| Compound | Method | Remark | Result |
|---|---|---|---|
| Zr3GeO8 (001) on CaO (100) | r2SCAN+rVV10 with HSE06 band edges | - | valence band discontinuity ΔE_v (positive if higher in Zr3GeO8) -2.69 eV; conduction band discontinuity ΔE_c (positive if higher in Zr3GeO8) -2.29 eV |
| I41/amd TbPO4(100) on Fd-3m Si(111) | r2SCAN+rVV10 with HSE06 band edges | 4f levels left out | valence band discontinuity ΔE_v (positive if higher in TbPO4) -4.02 eV; conduction band discontinuity ΔE_c (positive if higher in TbPO4) 2.77 eV |
| NdSF (001) on Si (100) | r2SCAN+rVV10 with HSE06 band edges | 4f levels left out | valence band discontinuity ΔE_v (positive if higher in NdSF) -1.76 eV; conduction band discontinuity ΔE_c (positive if higher in NdSF) -0.820 eV |
| RbYS2 (0001) on rhombohedral Al2O3 (0001) | r2SCAN+rVV10 with HSE06 band edges | - | valence band discontinuity ΔE_v (positive if higher in RbYS2) 2.53 eV; conduction band discontinuity ΔE_c (positive if higher in RbYS2) -2.45 eV |